crystal	space group	case	theory	remark	result
Hf-Co-In compound Hf2CoIn	No. 123	AFM stacking of FM (100) layers	HSE06	-	net magnetic moment μ 0.0 μB per atom
magnesium cadmium sulfide MgCd3S4	No. 160	-	PET-OMat-S (machine-learned potential)	-	V/N 25 A^3/atom
iron nickel sulfide FeNi3S4	No. 215	+3% (001) biaxial strain	MACE-MPA-0 (machine-learned potential)	-	strain energy 10.17 meV atom⁻¹; mean in-plane stress σ∥ (positive = tensile) 3.013 GPa
tin lead oxide Sn3Pb5O8	No. 8	-	r2SCAN	-	E_form -1.3 eV per atom
Sc-Zr-Ag compound Sc4ZrAg	No. 123	+1.6% (001) biaxial strain	mBEEF	-	DOS within ~0.2 eV of EF 1.330 states/eV per atom
Ir-Cu compound IrCu	No. 141	-	PBEsol	-	V/N 13 A^3/atom
Fe-Pd compound FePd4	No. 87	two-up, one-down spin sequence	r2SCAN	-	net magnetic moment μ 0.3 μB per atom
strontium hafnium lead oxide SrHfPb2O6	No. 216	-	AM05	-	E_form -2.0 eV per atom
Ba-Li-Bi compound BaLiBi	No. 194	+1.8% shear, axes [0001] and [1-100]	GLLB-SC	doubtful	average electron effective mass 0.35 m_e
α-N	Pa-3	-	rev-vdW-DF2	doubtful: the pseudopotential, basis or grid may have caused an error	average electron effective mass 1.79 m_e
Co-In-Cu compound CoInCu4	No. 6	-	MACE-MPA-0 (machine-learned potential)	-	E_form 0.2 eV per atom
tantalum niobium carbide TaNbC2	No. 12	-	r2SCAN	-	E_form -0.6 eV per atom
ScFeC2	P4/nmm	-	HSE06	-	net magnetic moment μ 0.6 μB per atom
MgCu4Sn-type MgLuNi4	-	-	PET-OMat-S (machine-learned potential)	-	E_form -0.4 eV per atom
V-W compound VW7	No. 123	-	PET-OMat-S (machine-learned potential)	without LO-TO splitting	highest Γ-point phonon frequency 277 cm⁻¹
Zr2TiS3Se3	R3	-0.5% uniaxial strain along [11-20]	r2SCAN0	-	calculated lowest direct band-gap energy E_dir 2.364 eV